Q: What does HSE06 give for Y on Zr's site next to a vacancy of O in HfZrO4 in Pc (on the O site with 1 Hf + 2 Zr neighbours at a mean 2.11 Å, net spin 0 μB at charge +1 and 1 μB at charge 0) (remark: the host also self-traps holes; such barriers missed their lab check, and real ones can be far lower)?
A: The classical capture barrier from the configuration-coordinate curves (hole capture at charge 0) is 2.00 eV and the Marcus capture barrier (hole capture at charge 0) is 1.58 eV.

Task: estimate the DD-r2SCAN result for a complex of a Li dopant on a Ga site and a Mg dopant on a Ga site in gallium nitride (GaN) (net spin 2 μB at charge -1 and 1 μB at charge -2) (remark: the pair isn't bound at some charges; from an extrapolated curve; such barriers missed their lab check, and real ones can be far lower).
Answer: classical capture barrier from the configuration-coordinate curves (electron capture at charge -1) 0.76 eV, Marcus capture barrier (electron capture at charge -1) 0.99 eV, classical capture barrier from the configuration-coordinate curves (hole capture at charge -2) 0.21 eV and Marcus capture barrier (hole capture at charge -2) 0.11 eV

Task: estimate the r2SCAN result for a complex of the Hf vacancy and the H interstitial in monoclinic hafnium oxide in P21/c (net spin 1 μB at charge -2 and 0 μB at charge -3) (remark: one charge is never the lowest (negative U); such barriers missed their lab check, and real ones can be far lower).
Answer: classical capture barrier from the configuration-coordinate curves (electron capture at charge -2) 1.10 eV

Q: What does HSE06 give for a complex of As on a lattice site and the N interstitial in silicon (Si) (net spin 1 μB at charge +1 and 0 μB at charge 0) (remark: one charge is never the lowest (negative U); such barriers missed their lab check, and real ones can be far lower)?
A: The classical capture barrier from the configuration-coordinate curves (hole capture at charge 0) is 0.05 eV.

Task: estimate the r2SCAN result for interstitial C in monoclinic ZrO2 in P21/c (net spin 1 μB at charge -3 and 0 μB at charge -4, in a metastable form at charge -3) (remark: one charge is never the lowest (negative U); the same atoms are lower as another defect; the host also self-traps holes; such barriers missed their lab check, and real ones can be far lower).
Answer: classical capture barrier from the configuration-coordinate curves (hole capture at charge -4) 1.13 eV and Marcus capture barrier (hole capture at charge -4) 0.49 eV